DFT results

crystal  space group  case  method  valence band maximum below the vacuum level [eV]
ZrIn₂F₆ (110) surface  C2/m  In termination above F, from the bulk band edges  DFT-HSE06  5.78